DFT results

formula	system	method	shortest I–Si bond length, q = +2 [angstrom]	Δr(I) from the lattice site, q = +2 [angstrom]	shortest I–Si bond length, q = 0 [angstrom]	Δr(I) from the lattice site, q = 0 [angstrom]
c-Si	substitutional I impurity	DFT (r2SCAN)	2.70	0.05	2.69	0.38